Computed values

DFT (PBEsol) predicts that the (110) surface of Au₃Sn₂Ge₂ [C2/m] (t_film = 11.3 Å) has a theoretical band gap of 0.00 eV.
HSE06+D3 gives a sheet of InSbS2Se [P21/m] (1 layer) an electron affinity of 4.01 eV.
HSE06 hybrid DFT predicts that the (010) surface of BaSr₄Ca₈ [C2/m] (t_film = 8.5 Å) (remark: doubtful: it includes the strain energy of another functional's geometry) has a surface energy of 0.39 J/m2.
PET-OMAD-S (machine-learned potential) predicts that La₂Ag₂SiSn [P3m1] has a lowest optical phonon at the zone centre (negative if imaginary) of 71.48 cm⁻¹.
SevenNet-0 (machine-learned potential) predicts that Rh₈Pt [I4/mmm] has a formation energy of -0.01 eV/atom.
HSE06 hybrid DFT gives the (101̄0) surface of ScAg₃Zn₂ [P6₃/mmc] (t_film = 3.9 Å) a theoretical band gap of 0.00 eV.
HSE06 hybrid DFT predicts that the (010) surface of BaPt2InSn [P21/m] (4.7 Å film) has a density of states within about 0.2 eV of the Fermi level of 0.379 states/eV per atom.
vdW-DF2 predicts that a Ru_W center in scheelite-type BaWO₄ [I4₁/a] (1-in-4 replacement) has a net spin moment of the cell of 2.001 μB and a largest spin moment on one atom of 1.080 μB.
DFT (PBEsol) gives the (001) surface of ZrSnO₄ [C2/c] (t_film = 7.6 Å) a surface energy of 1.13 J/m2.
r²SCAN+D3(BJ) gives In₂Te₃ [R3̄c] (remark: doubtful: it includes the strain energy of another functional's geometry) a formation energy of -0.34 eV/atom. Experimentally, In2Te3 (F-43m) has a formation enthalpy of -192 kJ/mol.
DFT (PBEsol) predicts that the (100) surface of CdHg₂S₃ [Cmc2₁] (t_film = 12.4 Å) has a theoretical smallest direct gap of 0.953 eV.
DFT (PBEsol) gives a Ga_Al center in Fe₃Al [Fm3̄m] (1-in-8 replacement) a density of states within about 0.4 eV of the Fermi level of 1.020 states/eV per atom, a spin polarisation near the Fermi level of -20.27 %, a net spin moment of the cell of 46.3 μB and a largest spin moment on one atom of 2.368 μB.
DFT-LDA predicts that a nanosheet of WSnS₄ [C2/m] (2 layers thick) has a density of states within about 0.2 eV of the Fermi level of 0.357 states/eV per atom.
DFT (PBEsol) predicts that TaNbCAs [P6̄m2] has a density of states within about 0.4 eV of the Fermi level of 0.342 states/eV per atom.
HSE06 hybrid DFT gives the (100) surface of SnGe4C [I-4m2] (3.8 Å film, hydrogen-capped) a theoretical smallest direct gap of 0.755 eV.
r2SCAN meta-GGA gives BaSnSO₂ [P4/mmm] a theoretical band gap of 0.00 eV.
PET-MAD-S 1.6 (machine-learned potential) predicts that FrCs₃H₄O₄ [P1] has a volume of 18.8 Å³/atom.
r²SCAN+SOC gives K₂AgVS₄ [Fddd] (remark: doubtful: it includes the strain energy of another functional's geometry) a formation energy of -1.13 eV/atom.
DD-RSH-CAM predicts that Pt substituting for Al in wurtzite AlN [P63mc] (1 in 36) has a theoretical gap between filled and empty levels of 3.264 eV, a net spin moment of the cell of 3 μB and a largest spin moment on one atom of 1.499 μB.
DFT-LDA gives a Mg_Ca center in Ca₂PdCuP₂ [P6̄m2] (1-in-18 replacement) a density of states within about 0.4 eV of the Fermi level of 0.226 states/eV per atom.
r2SCAN meta-GGA gives the (112̄0) surface of Mg₄Pt₂PdAg [R3̄m] (t_film = 11.2 Å) a mean distance to the nearest neighbour of 2.682 Å, a distance between the film's outermost nuclei of 9.246 Å and a shortest distance between two atoms of 2.593 Å.
r2SCAN meta-GGA predicts that Cd substituting for In (site 1 of 4) in In4Ga3As3Sb4 [P1] (1 in 8) (remark: doubtful) has a substitution energy of 0.54 eV.
HISS predicts that the (0001) surface of Pt₂Te [P6₃/mmc] (t_film = 8.7 Å) has a density of states within about 0.2 eV of the Fermi level of 0.404 states/eV per atom.
DFT (PBEsol) gives V₅Rh₄Pd [P4/mmm] a bulk modulus of 250 GPa.